formula & symmetry & system & method & result \\
\hline
(10$\bar{1}$0) Cr$_2$W surface & P6$_3$/mmc, #194 & 8.2 Å film & HSE06 hybrid DFT & N(E) within ~0.2 eV of E$_F$ 0.589 states/eV per atom \\
Mo6Ni7 & R-3m & (10-11) surface, 12.1 Å film & DFT-LDA & electron work function 4.31 eV \\